Compound & Case & Theory & Remark & C44 [GPa] & C55 [GPa] & C66 [GPa] \\
\hline
polar orthorhombic (Pca21) ZrO2 with uncompensated vacancies on 1.56% of the O sites & (001) film at 0% biaxial strain, Zr32O63 cell, single domain, axis 1 the long one and 3 along the polarization as counted from fluorite & r²SCAN+rVV10 & not checked against measurements & 87 & 90 & 127 \\
La-doped polar orthorhombic Hf0.5Zr0.5O2 (Pca2₁) with La on 6.25% of cation sites and charge-compensating vacancies on 1.56% of O sites & (111) film at +1% biaxial strain, one quasi-random Hf15Zr15La2O63 cell, single domain, axis 1 the long one and 3 along the polarization as counted from fluorite & r²SCAN+rVV10 & not checked against measurements & 83 & 74 & 107 \\
polar o-phase (Pca21) ZrO2 containing uncompensated O vacancies at a site concentration of 4.69% & stress-free, Zr32O61 cell, single domain, axis 1 the long one and 3 along the polarization as counted from fluorite & PBEsol & not checked against measurements & 81 & 86 & 121 \\
Hf0.5Zr0.5O2 in space group Pca2₁ (No. 29) & (101) film at +1% biaxial strain, one quasi-random Hf16Zr16O64 cell, single domain, axis 1 the long one and 3 along the polarization as counted from fluorite & LDA & not checked against measurements & 88 & 91 & 131 \\
polar orthorhombic (Pca21) Hf0.5Zr0.5O2 with Sn on 6.25% of the cation sites and uncompensated vacancies on 3.12% of the O sites & stress-free, one quasi-random Hf15Zr15Sn2O62 cell, single domain, axis 1 the long one and 3 along the polarization as counted from fluorite & r²SCAN & not checked against measurements & 82 & 79 & 106 \\
Lu,Ta-codoped polar orthorhombic Hf0.5Zr0.5O2 (Pca2₁) with 3.12% Lu and 3.12% Ta on the cation sites & stress-free, one quasi-random Hf15Zr15LuTaO64 cell, single domain, axis 1 the long one and 3 along the polarization as counted from fluorite & r²SCAN+rVV10 & not checked against measurements & 93 & 94 & 133 \\
Ca-doped polar orthorhombic HfO2 (Pca2₁) with Ca on 6.25% of cation sites and charge-compensating vacancies on 3.12% of O sites & (111) film at -2% biaxial strain, one quasi-random Hf30Ca2O62 cell, single domain, axis 1 the long one and 3 along the polarization as counted from fluorite & r²SCAN+rVV10 & not checked against measurements & 93 & 88 & 123 \\
polar o-phase (Pca21) ZrO2 containing uncompensated O vacancies at a site concentration of 3.12% & (111) film at 0% biaxial strain, Zr32O62 cell, single domain, axis 1 the long one and 3 along the polarization as counted from fluorite & r²SCAN & not checked against measurements & 85 & 85 & 122 \\
polar orthorhombic (space group No. 29) ZrO2 with Ge on 6.25% of cation sites and uncompensated V_O on 1.56% of the O sublattice & stress-free, one quasi-random Zr30Ge2O63 cell, single domain, axis 1 the long one and 3 along the polarization as counted from fluorite & PBEsol & not checked against measurements & 72 & 68 & 101 \\
Si-doped Pca21 HfO2, 6.25% of cation sites, with (010)-layered dopants occupying adjacent cation planes in sequence & stress-free, Hf30Si2O64 cell, single domain, axis 1 the long one and 3 along the polarization as counted from fluorite & LDA & not checked against measurements; linear only in small strains & 84 & 68 & 118 \\
In-doped polar orthorhombic HfO2 (Pca2₁) with In on 6.25% of cation sites and charge-compensating vacancies on 1.56% of O sites & (111) film at 0% biaxial strain, one quasi-random Hf30In2O63 cell, single domain, axis 1 the long one and 3 along the polarization as counted from fluorite & PBEsol & not checked against measurements & 85 & 83 & 117 \\
La,Cl-codoped polar orthorhombic ZrO2 (Pca2₁) with La on 3.12% of cation sites and Cl on 1.56% of anion sites & stress-free, one quasi-random Zr31LaO63Cl cell, single domain, axis 1 the long one and 3 along the polarization as counted from fluorite & HSE06 & not checked against measurements & 86 & 75 & 112 \\
Te-alloyed polar Pca2₁ ZrO2 with Te on 3.12% of cation sites & stress-free, one quasi-random Zr31TeO64 cell, single domain, axis 1 the long one and 3 along the polarization as counted from fluorite & LDA & not checked against measurements & 87 & 94 & 127 \\
polar orthorhombic (Pca21) Hf0.5Zr0.5O2 with Sr on 3.12% of the cation sites and compensating vacancies on 1.56% of the O sites & (001) film at 0% biaxial strain, one quasi-random Zr16Hf15SrO63 cell, single domain, axis 1 the long one and 3 along the polarization as counted from fluorite & r²SCAN & not checked against measurements & 87 & 80 & 115 \\
Ge-alloyed polar Pca2₁ ZrO2 with Ge on 9.38% of cation sites & stress-free, one quasi-random Zr29Ge3O64 cell, single domain, axis 1 the long one and 3 along the polarization as counted from fluorite & r²SCAN & not checked against measurements; the polar phase is strongly distorted & 65 & 24 & 80 \\
Si-alloyed polar Pca2₁ HfO2 with Si on 6.25% of cation sites & stress-free, one quasi-random Hf30Si2O64 cell, single domain, axis 1 the long one and 3 along the polarization as counted from fluorite & PBEsol & not checked against measurements & 82 & 48 & 99 \\
polar orthorhombic (Pca21) HfO2 with Er on 6.25% of the cation sites and compensating vacancies on 1.56% of the O sites & stress-free, one quasi-random Hf30Er2O63 cell, single domain, axis 1 the long one and 3 along the polarization as counted from fluorite & HSE06 & not checked against measurements & 92 & 80 & 120 \\
Ta,N-codoped polar orthorhombic ZrO2 (Pca2₁) with Ta on 3.12% of cation sites and N on 1.56% of anion sites & stress-free, one quasi-random Zr31TaO63N cell, single domain, axis 1 the long one and 3 along the polarization as counted from fluorite & r²SCAN & not checked against measurements & 86 & 83 & 121 \\
La-doped polar orthorhombic Hf0.5Zr0.5O2 (Pca2₁) with La on 12.5% of cation sites and charge-compensating vacancies on 3.12% of O sites & (111) film at 0% biaxial strain, one quasi-random Hf14Zr14La4O62 cell, single domain, axis 1 the long one and 3 along the polarization as counted from fluorite & LDA & not checked against measurements; the polar phase is strongly distorted & 70 & 61 & 79 \\
polar orthorhombic (Pca21) ZrO2 with Y on 6.25% of the cation sites, Si on 3.12% of the cation sites and compensating vacancies on 1.56% of the O sites & stress-free, one quasi-random Zr29Y2SiO63 cell, single domain, axis 1 the long one and 3 along the polarization as counted from fluorite & r²SCAN+rVV10 & not checked against measurements & 70 & 65 & 102 \\
Sr-doped polar orthorhombic HfO2 (Pca2₁) with Sr on 3.12% of cation sites and charge-compensating vacancies on 1.56% of O sites & (001) film at -2% biaxial strain, one quasi-random Hf31SrO63 cell, single domain, axis 1 the long one and 3 along the polarization as counted from fluorite & PBEsol & not checked against measurements & 91 & 94 & 135 \\
polar orthorhombic (space group No. 29) Hf0.5Zr0.5O2 with Si on 6.25% of cation sites and uncompensated V_O on 3.12% of the O sublattice & stress-free, one quasi-random Hf15Zr15Si2O62 cell, single domain, axis 1 the long one and 3 along the polarization as counted from fluorite & LDA & not checked against measurements & 74 & 49 & 94 \\
Pca2_1 ZrO2:(Y,Ga) with 3.12% Y and 3.12% Ga on the cation sublattice and 1.56% charge-compensating V_O on the O sublattice & stress-free, one quasi-random Zr30YGaO63 cell, single domain, axis 1 the long one and 3 along the polarization as counted from fluorite & r²SCAN+rVV10 & not checked against measurements & 75 & 72 & 110 \\
La-doped polar orthorhombic HfO2 (Pca2₁) with La on 6.25% of cation sites and charge-compensating vacancies on 1.56% of O sites & (111) film at +2% biaxial strain, one quasi-random Hf30La2O63 cell, single domain, axis 1 the long one and 3 along the polarization as counted from fluorite & r²SCAN & not checked against measurements & 80 & 47 & 94 \\